* LiAuI4 [P21/c, No. 14], (001) plane strained biaxially by +0.5%: PBE+D3(BJ) average electron effective mass 0.51 m_e
* AlGa3O6 [Cm, No. 8]: r2SCAN+D3(BJ) average electron effective mass 0.29 m_e
* molybdenum sulfide selenide (MoSeS) [P-3m1, No. 164], (0001) plane strained biaxially by -1.6%: rev-vdW-DF2 average electron effective mass 0.53 m_e
* MgZn5O6 [Cm, No. 8], uniaxial strain ∥ [100]: +2.4%: PBE average electron effective mass 0.19 m_e
* tetragonal PbTiO3 [P4mm], -0.8% biaxial strain in the (110) plane: mBJ (remark: doubtful) average electron effective mass 1.06 m_e
* La4O4SSe [P2/m, No. 10], (001) plane strained biaxially by +3.6%: PBEsol (remark: doubtful) average electron effective mass 0.84 m_e
* Mg5Zn2O7 [C2/m, No. 12]: PBE average electron effective mass 0.29 m_e
* CdMn2ZnTe4 [R3m, No. 160], uniaxial strain ∥ [11-20]: -0.8%: PBE (remark: doubtful: the gap is so narrow that the bands may be inverted) average electron effective mass 0.82 m_e
* LiAuTa2O6 [R3, No. 146], fixed LiAgTa2O6 cell: WC average electron effective mass 1.52 m_e
* Cu3In2AlO6 [C2/m, No. 12]: PBEsol average electron effective mass 0.51 m_e
* GeSi3 [R3m, No. 160]: PBEsol average electron effective mass 0.26 m_e
* sodium oxide (Na2O) [Pn-3m, No. 224], fixed Ag2O cell: LDA average electron effective mass 0.22 m_e
* lead hafnate (PbHfO3) [Amm2, No. 38]: PBEsol average electron effective mass 0.33 m_e
* Ge2SSe [Pmn21, No. 31]: rev-vdW-DF2 average electron effective mass 0.28 m_e
* Ca4PdO6 [R-3c, No. 167], (0001) plane strained biaxially by -1.2%: LAK average electron effective mass 1.75 m_e
* Y3CF5 [P-62m, No. 189], pressurized to 6 GPa: PBEsol average electron effective mass 0.38 m_e
* WMoTe4 [P-6m2, No. 187]: PBE+SOC average electron effective mass 0.46 m_e
* ZnSnCl6 [R-3]: WC average electron effective mass 0.51 m_e
* Al5NP3As [Imm2, No. 44]: PBEsol average electron effective mass 0.27 m_e
* ZnSnO2 [P4mm]: rev-vdW-DF2 average electron effective mass 0.34 m_e
* BaPbTi2O6 [Pmm2], on the lattice of BaPbZr2O6: PBEsol (remark: doubtful) average electron effective mass 0.89 m_e
* hafnium silicate (HfSiO4) [C2221, No. 20], fixed GeSiO4 cell: PBEsol average electron effective mass 0.54 m_e
* Hf3S4Se2, freestanding sheet: WC (remark: doubtful) average electron effective mass 0.40 m_e
* Hf3GeO8 [C2/m, No. 12]: vdW-DF2 average electron effective mass 0.48 m_e